Simulation summary

compound  symmetry  system  functional  remark  cleaving energy [J m-2]
zirconium pentatelluride (ZrTe5)  Cmcm  freestanding sheet, 2-layer  PBE+D3(BJ)  doubtful  0.38